Simulation summary

crystal & system & theory & remark & result \\
\hline
bare a-HfO2 slab & etch step *HfF + HF(g) → *HfF-F + H (on 1 O) (HF splitting its H-F bond; once the site has reacted with 1 HF), surface unit cell of 1.19 nm² & r²SCAN+rVV10 & one patch of a glass that a learned potential made & Hf-F separation at the saddle point (bond formed in the reaction) 2.41 angstrom; r(F-H) at the TS, bond broken 1.16 angstrom; lower bound on the imaginary-mode wavenumber of the transition state 475 1/cm \\
NH2/NH-terminated β-Si3N4(0001) (6.0 NH2/nm², 6.0 NH/nm²) & etch step (*N)2(*NH)HfF + HF(g) → (*N)2HfF2···*NH2 (HF adding across the Hf-N back bond (to *NH); Hf in place of the reacting Si atom; the site also has a dative bond to *NH), 1.50 nm² supercell & r²SCAN+rVV10 & - & Hf-F distance at the transition state (a bond that the reaction forms) 2.78 Å; N-H distance at the transition state (a bond that the reaction forms) 1.99 Å; scissile F–H bond length in the transition structure 0.94 angstrom \\
α-cristobalite SiO2(101) with 4.9 single silanols per nm² & etch step (*O)3Hf(OH) + HF(g) → (*O)3HfF + H2O(g) (HF replacing OH; Hf in place of the reacting Si atom), 1.63 nm² cell & r²SCAN+rVV10 & the saddle covers only a later part of the step & Hf-F distance at the transition state (a bond that the reaction forms) 1.93 Å; O-H distance at the transition state (a bond that the reaction forms) 0.97 Å; scissile F–H bond length in the transition structure 1.90 angstrom; scissile Hf–O bond length in the transition structure 3.39 angstrom \\